Calculated properties

| Crystal | Symmetry | Case | Method | Remark | Step-step interaction coefficient A (energy per unit length A/w², terrace width w) [meV Å] |
|---|---|---|---|---|---|
| W | Im$\bar{3}$m, no. 229 | [1$\bar{1}$1] step on the (110) surface, 1 ML high, unreconstructed | r2SCAN+rVV10 on rescaled PBEsol geometries | not checked against measurements; not resolved from the numerical error | 11 |